{"compound": "Cr2PaTiO8", "space_group": "I-4m2", "method": "r2SCAN+U", "Cr 3d electron count per atom (filled states)": 4.0, "VBM-referenced center of mass of the occupied Cr 3d partial DOS [eV]": -3.20, "Pa 6d electron count per atom (filled states)": 1.5, "VBM-referenced center of mass of the occupied Pa 6d partial DOS [eV]": -4.91, "Pa 5f electron count per atom (filled states)": 1.5, "VBM-referenced center of mass of the occupied Pa 5f partial DOS [eV]": -3.34}
{"compound": "monoclinic TmCuW2O8", "space_group": "P2/c", "method": "r2SCAN meta-GGA", "elastic stiffness C11 [GPa]": 247, "elastic stiffness C12 [GPa]": 78.6, "elastic stiffness C13 [GPa]": 114, "elastic stiffness C22 [GPa]": 131, "elastic stiffness C23 [GPa]": 80.2, "elastic stiffness C33 [GPa]": 213}